gaseous SnCl2Br⁻, singlet, anion of: bromodichlorotin by ωB97X-D3(BJ) → Hirshfeld charge q(Sn) 0.15 e, Hirshfeld charge on each Cl atom -0.38 e, Hirshfeld charge q(Br) -0.39 e
Ni2Si in Pnma, antisite disorder, long-range order parameter 0.51, where 1 is ordered and 0 random by PBEsol (remark: the lattice partly rebuilt itself on relaxing; a cell changed shape, which a film might not allow) → DOS at E_F 0.59 states/(eV atom), energy per atom relative to the perfect crystal 0.206 eV/atom